Compound & Symmetry & Functional & Li K-edge linear dichroism [Mb] & Energy of the first Li K-edge peak below the conduction band minimum (BSE) [eV] \\
\hline
RbLiAlF5 & #15 & BSE on r2SCAN & 25.90 & 2.9 \\